Simulation summary

- Tl2HfO3 (Cmcm, no. 63): GGA-PBEsol net spin moment 0.0 Bohr magnetons per atom
- WRe3ON7H4 (Pmc21, no. 26): r2SCAN+rVV10 net spin moment 0.0 Bohr magnetons per atom
- CuRh2Te4 (Fd-3m, no. 227): r2SCAN+rVV10 net spin moment 0.0 Bohr magnetons per atom
- LiBi4S7 (P-3m1, no. 164): r2SCAN+rVV10 net spin moment 0.0 Bohr magnetons per atom
- FeAlSi4O11 (P1, no. 1): r2SCAN+U net spin moment 0.0 Bohr magnetons per atom
- Cs2BaZn4Ga4Sb8O32 (P2, no. 3): r2SCAN meta-GGA net spin moment 0.0 Bohr magnetons per atom
- LiSr2Nb5O10 (P21, no. 4): r2SCAN meta-GGA net spin moment 0.0 Bohr magnetons per atom
- Co2Au3Al3 (P4/mmm, no. 123): r2SCAN meta-GGA (remark: the magnetic order is undecided) net spin moment 0.2 Bohr magnetons per atom
- CdSe2 (Pbca, no. 61): r2SCANh net spin moment 0.0 Bohr magnetons per atom
- Hf3Ta2N6 (P-3m1, no. 164): r2SCAN meta-GGA net spin moment 0.0 Bohr magnetons per atom
- NiV2O6 (Pmc21, no. 26): r2SCAN+U (remark: the magnetic order is undecided) net spin moment 0.2 Bohr magnetons per atom
- LiGeBO4 (I-4): r2SCAN meta-GGA net spin moment 0.0 Bohr magnetons per atom
- NaSr4O4F (I4/m, no. 87): r2SCAN meta-GGA net spin moment 0.0 Bohr magnetons per atom
- Rb3Ta3W13S32 (P-6): r2SCAN meta-GGA net spin moment 0.0 Bohr magnetons per atom
- KW3Te3 (Pnma, no. 62): r2SCAN+rVV10 net spin moment 0.0 Bohr magnetons per atom
- NiCu2Al3 (P-3m1, no. 164): revTPSS net spin moment 0.0 Bohr magnetons per atom
- Ru5Os3PdPt (R3m, no. 160): HSE06+D3 net spin moment 0.0 Bohr magnetons per atom
- Na4Fe5Ge4Si3O24 (P1, no. 1): r2SCAN+U net spin moment 0.1 Bohr magnetons per atom
- Cs2Cu2ThS4 (Pnnm, no. 58): HSE06 hybrid DFT net spin moment 0.0 Bohr magnetons per atom
- Zn19Hf11Zr8TaN40 (Cm, no. 8): r2SCAN meta-GGA net spin moment 0.0 Bohr magnetons per atom
- K3DyMgHfO6 (P6322, no. 182): HSE06 hybrid DFT (remark: 4f moments left out) net spin moment 0.0 Bohr magnetons per atom
- KLaTa2O7 (P4122): GGA-PBEsol net spin moment 0.0 Bohr magnetons per atom
- GaAl3O6 (P21/m): r2SCAN meta-GGA net spin moment 0.0 Bohr magnetons per atom
- ScZr2N2 (R-3m, no. 166): r2SCAN+rVV10 (remark: the magnetic order is undecided) net spin moment 0.1 Bohr magnetons per atom
- YIrW3Se12 (P312, no. 149): HSE06+D3 net spin moment 0.0 Bohr magnetons per atom
- V8GaC4 (C2/m): r2SCAN+rVV10 net spin moment 0.0 Bohr magnetons per atom
- Ni4Ga3Ge4 (R3m, no. 160): r2SCAN meta-GGA net spin moment 0.0 Bohr magnetons per atom
- AgNiO2 (C2/m, no. 12): r2SCAN meta-GGA (remark: the magnetic order is undecided) net spin moment 0.2 Bohr magnetons per atom
- Pb5O8 (C2/m): r2SCANh net spin moment 0.0 Bohr magnetons per atom
- Sc2TiTa2S (P4/nmm, no. 129): GGA-PBEsol net spin moment 0.0 Bohr magnetons per atom
- Zr3Tl2N2 (R-3m, no. 166): r2SCAN meta-GGA net spin moment 0.0 Bohr magnetons per atom
- PbBiO2(IO3) (Aem2, no. 39): r2SCAN+rVV10 net spin moment 0.0 Bohr magnetons per atom